Computed values

AlPt2Sr [Pnma, no. 62] by DFT-r2SCAN → absorption of a small sphere in water (400 to 700 nm) 17 μm²/μm³, absorption of a small sphere in water (700 to 1350 nm) 5.0 μm²/μm³
Zr3Pt2 [P4/mbm] by DFT-r2SCAN → absorption of a small sphere in water (400 to 700 nm) 17 μm²/μm³, absorption of a small sphere in water (700 to 1350 nm) 3.9 μm²/μm³
La2Zn3In3 [Pmmm] by DFT-r2SCAN → absorption of a small sphere in water (400 to 700 nm) 21 μm²/μm³, absorption of a small sphere in water (700 to 1350 nm) 3.0 μm²/μm³
PtRhRu4 [C2/m, no. 12] by DFT-r2SCAN → absorption of a small sphere in water (400 to 700 nm) 5.6 μm²/μm³, absorption of a small sphere in water (700 to 1350 nm) 1.6 μm²/μm³
GaPd12La4 [Im-3m, no. 229] by DFT-r2SCAN → absorption of a small sphere in water (400 to 700 nm) 12 μm²/μm³, absorption of a small sphere in water (700 to 1350 nm) 6.1 μm²/μm³
VSc2C3 [Pbam, no. 55] by DFT-r2SCAN → absorption of a small sphere in water (400 to 700 nm) 15 μm²/μm³, absorption of a small sphere in water (700 to 1350 nm) 8.1 μm²/μm³
Ga4IrMg [Pmma, no. 51] by DFT-r2SCAN → absorption of a small sphere in water (400 to 700 nm) 8.7 μm²/μm³, absorption of a small sphere in water (700 to 1350 nm) 3.9 μm²/μm³
Zr4C2BiP [P-6m2, no. 187] by DFT-r2SCAN → absorption of a small sphere in water (400 to 700 nm) 18 μm²/μm³, absorption of a small sphere in water (700 to 1350 nm) 4.2 μm²/μm³
Zn3PtSc [Pm-3m, no. 221] by DFT-r2SCAN → absorption of a small sphere in water (400 to 700 nm) 22 μm²/μm³, absorption of a small sphere in water (700 to 1350 nm) 5.7 μm²/μm³
Ni7Zr2 [C2/m, no. 12] by DFT-r2SCAN → absorption of a small sphere in water (400 to 700 nm) 13 μm²/μm³, absorption of a small sphere in water (700 to 1350 nm) 3.7 μm²/μm³
Sn6NiEr2 [Cmmm, no. 65] by DFT-r2SCAN → absorption of a small sphere in water (400 to 700 nm) 13 μm²/μm³, absorption of a small sphere in water (700 to 1350 nm) 4.2 μm²/μm³
YCoNiGe2 [I-4m2] by DFT-r2SCAN → absorption of a small sphere in water (400 to 700 nm) 18 μm²/μm³, absorption of a small sphere in water (700 to 1350 nm) 8.3 μm²/μm³